Computed values

- orthorhombic Ga3HfRu4 (space group Pmmm): r2SCAN DOS at the Fermi level 0.73 per eV per atom
- hexagonal Mo12P7 (space group P-6): r2SCAN DOS at the Fermi level 0.55 per eV per atom
- Sr3Pd4Zn2 (space group C2/m): r2SCAN DOS at the Fermi level 0.33 per eV per atom
- monoclinic CuFe2Ni8 (space group C2/m): r2SCAN DOS at the Fermi level 0.85 per eV per atom
- orthorhombic InMnTe3Zr (space group Cmcm): r²SCAN+rVV10 DOS at the Fermi level 0.39 per eV per atom
- monoclinic NbSe4Zr2 (space group C2/m): r2SCAN DOS at the Fermi level 0.33 per eV per atom
- monoclinic GaLa4Pd (space group C2/c): r2SCAN DOS at the Fermi level 0.88 per eV per atom
- monoclinic CoCrO6Pt (space group C2/c): r²SCAN+U DOS at the Fermi level 0.21 per eV per atom
- orthorhombic Au2Ga2Sc5 (space group Cmce): r2SCAN DOS at the Fermi level 0.59 per eV per atom
- Y2ZnS (space group Cmcm): r2SCAN DOS at the Fermi level 0.58 per eV per atom
- tetragonal Ca3LaSn12 (space group P4/mmm): r2SCAN DOS at the Fermi level 0.39 per eV per atom
- monoclinic Au6Ba2CuSn (space group C2/m): r2SCAN DOS at the Fermi level 0.34 per eV per atom
- monoclinic IrPd5Se12 (space group C2/m): r²SCAN+rVV10 DOS at the Fermi level 0.22 per eV per atom
- ZrRh5Ga4 (space group P4/mmm): r2SCAN DOS at the Fermi level 0.34 per eV per atom
- orthorhombic LiMg3Zn (space group Cmcm): r2SCAN DOS at the Fermi level 0.23 per eV per atom
- tetragonal B2Fe5Hf2Mo (space group P4/mbm): r2SCAN DOS at the Fermi level 0.30 per eV per atom
- monoclinic NiPd3Pt4 (space group C2/m): r2SCAN DOS at the Fermi level 1.26 per eV per atom
- tetragonal MgPd7Te2 (space group I4/mmm): r2SCAN DOS at the Fermi level 0.46 per eV per atom
- tetragonal CuH6Sr2 (space group I4/mmm): r2SCAN DOS at the Fermi level 0.12 per eV per atom
- tetragonal NSr4Tl2 (space group I41/amd): r2SCAN DOS at the Fermi level 0.45 per eV per atom
- rhombohedral Al2CuLi2 (space group R-3m): r2SCAN DOS at the Fermi level 0.16 per eV per atom
- cubic Fe2GaSi (space group Pm-3m): r2SCAN DOS at the Fermi level 0.69 per eV per atom
- Y6Ru2Ag (space group Immm): r2SCAN DOS at the Fermi level 0.86 per eV per atom
- tetragonal Cr4Ir4Rh5 (space group I4/m): r2SCAN DOS at the Fermi level 0.86 per eV per atom
- orthorhombic Ru3Si5Tb2 (space group Ibam): r2SCAN DOS at the Fermi level 0.16 per eV per atom
- hexagonal BaGa9Ir2 (space group P6/mmm): r2SCAN DOS at the Fermi level 0.15 per eV per atom
- tetragonal Fe6IrRh (space group P4/mmm): r2SCAN DOS at the Fermi level 0.29 per eV per atom
- rhombohedral SSeTa (space group R3m): r²SCAN+rVV10 DOS at the Fermi level 0.53 per eV per atom
- rhombohedral Cl6RbTc (space group R-3m): r²SCAN+rVV10 DOS at the Fermi level 0.32 per eV per atom
- rhombohedral BaGaPt2 (space group R-3m): r2SCAN DOS at the Fermi level 0.44 per eV per atom
- hexagonal Au3Mg (space group P63/mmc): r2SCAN DOS at the Fermi level 0.26 per eV per atom
- tetragonal Au5BiMn (space group P4/mmm): r2SCAN DOS at the Fermi level 0.35 per eV per atom